Compound  Symmetry  Case  Theory  Remark  Result
Fe₃Au₂  P4/mmm  -  LDA  -  net magnetic moment μ 1.6 Bohr magnetons per atom
Pr₂Ti₂O₅S₂  I4/mmm  -  mBEEF  doubtful: it includes the strain energy of another functional's geometry  formation energy -3.1 eV/atom
Co₂Ag₂Cu₃  I4mm  -  PET-OMat-S (machine-learned potential)  -  formation energy 0.2 eV/atom
Ge₃Si₃N₈  R3  (0001) biaxial strain, ε_∥ = +1.5%, ε_⊥ = 0  HSE06  -  calculated E_g (direct) 4.315 eV